Simulation summary

## NiZrF6 in Fm-3m, +1.5% biaxial strain in the (001) plane
PBEsol+DMFT results
largest persistent d-electron local moment in the paramagnet: 1.937 μB
highest instantaneous on-site magnetic moment of the d electrons: 1.953 μB

## InAsO4 in I41/amd
r2SCAN+D4 results
average ε_∞: 3.690
orientationally averaged refractive index in the long-wavelength limit: 1.921
birefringence n_∥ − n_⊥ relative to the optic axis: 0.127